Simulation summary

r2SCAN+rVV10 predicts that one Ne atom in densified vitreous SiO2 (TS geometry at one supercell's bottleneck, ringed by 8 Si and 8 O atoms and centred 1.85 Å from the nearest atom of the empty host, with a closest Ne–O contact of 2.28 Å) (remark: the glass is a bond-switching model) has a rigid-host harmonic ω_max of the guest of 340 cm^-1 and a 2nd highest harmonic eigenfrequency of the guest with the glass immobilised of 200 cm^-1.